Calculated properties

ilmenite-type NbNaO3, (0001)-plane biaxial strain: -2% | vdW-DF2 | energy relative to the unstrained cell 9.293 meV/atom | mean in-plane stress, positive in tension -5.433 GPa
MgTe (space group F-43m), -2% biaxial strain in the (111) plane | WC | energy relative to the unstrained cell 5.221 meV/atom | mean in-plane stress, positive in tension -1.262 GPa
α-AlAgO2, +1.6% equibiaxial strain in (0001), other strain components zero | OFR2 | energy relative to the unstrained cell 6.302 meV/atom | mean in-plane stress, positive in tension 5.795 GPa
SnCd4Se5 (space group I-4), +2% biaxial strain in the (001) plane | SG4 | energy relative to the unstrained cell 1.924 meV/atom | mean in-plane stress, positive in tension 0.545 GPa
ordered In0.2Al0.8P0.8As0.2 (space group R3m), [1-100] axis strained uniaxially by -2% | MACE-MPA-0 (machine-learned potential) | energy relative to the unstrained cell 3.024 meV/atom | uniaxial stress, positive in tension -2.139 GPa
CoCr2 (space group Fd-3m), (111)-plane biaxial strain: -1% | r2SCAN+rVV10 | energy relative to the unstrained cell 3.183 meV/atom | mean in-plane stress, positive in tension -4.590 GPa
NbCuO3 (space group C2/m), (001)-plane biaxial strain: -1% | r2SCAN+rVV10+SOC | energy relative to the unstrained cell 0.999 meV/atom | mean in-plane stress, positive in tension -1.247 GPa
ZrGeO4 (space group Cmmm), +1.6% biaxial strain in the (010) plane | AM05 | energy relative to the unstrained cell 10.52 meV/atom | mean in-plane stress, positive in tension 9.411 GPa
zinc-blende InP (space group F-43m), +1.2% shear strain between [110] and [001] | r²SCAN | energy relative to the unstrained cell 0.543 meV/atom | shear stress 0.558 GPa
ordered Ba0.5Sr0.5Bi5 (space group C2/m), strained +4.5% in shear between [010] and [100] | HSE06 (remark: doubtful) | energy relative to the unstrained cell 2.261 meV/atom
zincite (ZnO), (11-20)-plane biaxial strain: -0.8% | r²SCAN | energy relative to the unstrained cell 0.759 meV/atom | mean in-plane stress, positive in tension -1.449 GPa
ordered Mg0.25Hg0.125Zn0.625Se (space group P3m1), [11-20] axis strained uniaxially by +3% | r²SCAN | energy relative to the unstrained cell 4.147 meV/atom | uniaxial stress, positive in tension 1.793 GPa
Al4GaInN3P3 (space group Cm), [100] axis strained uniaxially by -1.5% | r2SCAN+D4 | energy relative to the unstrained cell 1.910 meV/atom | uniaxial stress, positive in tension -2.591 GPa
Sb4AlNAs4 (space group I-4), [110] axis strained uniaxially by +1% | HSE06 | energy relative to the unstrained cell 0.306 meV/atom | uniaxial stress, positive in tension 0.401 GPa
B5N4P (space group I-4), [001] axis strained uniaxially by +1.6% | r²SCAN | energy relative to the unstrained cell 3.124 meV/atom | uniaxial stress, positive in tension 9.402 GPa
L21 AlCo2Mn, (001)-plane biaxial strain: +0.8% | HSE06 (remark: doubtful) | energy relative to the unstrained cell 0.270 meV/atom | mean in-plane stress, positive in tension 0.923 GPa
HfCdN2 (space group R-3m), (0001)-plane biaxial strain: -0.8% | SCAN+rVV10 | energy relative to the unstrained cell 2.493 meV/atom | mean in-plane stress, positive in tension -3.793 GPa
Al2GaYN4 (space group Pmm2), [010] axis strained uniaxially by +2.4% | r²SCAN | energy relative to the unstrained cell 2.795 meV/atom | uniaxial stress, positive in tension 2.901 GPa
Ag3CuTi2 (space group P-6m2), +1.5% equibiaxial strain in (11-20), other strain components zero | SevenNet-l3i5 (machine-learned potential) | energy relative to the unstrained cell 5.345 meV/atom | mean in-plane stress, positive in tension 3.323 GPa
MgGeP2 (space group P-4m2), uniaxial strain ∥ [100]: -1.5%, transverse dimensions constant | PET-OMat-S (machine-learned potential) | energy relative to the unstrained cell 2.039 meV/atom | uniaxial stress, positive in tension -1.867 GPa
full-Heusler AlFeCo2, (001)-plane biaxial strain: -2% | EAM (force field) | energy relative to the unstrained cell 5.039 meV/atom | mean in-plane stress, positive in tension -3.183 GPa
GeBi4Te7 (space group P-3m1), strained +1.5% in shear between [1-100] and [0001] | rVV10 | energy relative to the unstrained cell 0.708 meV/atom | shear stress 0.439 GPa
bismite (Bi2O3), +1.6% equibiaxial strain in (001), other strain components zero | PBEsol | energy relative to the unstrained cell 3.602 meV/atom | mean in-plane stress, positive in tension 2.076 GPa
NaCl-type BaO, (001)-plane biaxial strain: +2.4% | r2SCAN+D4 | energy relative to the unstrained cell 9.578 meV/atom | mean in-plane stress, positive in tension 3.043 GPa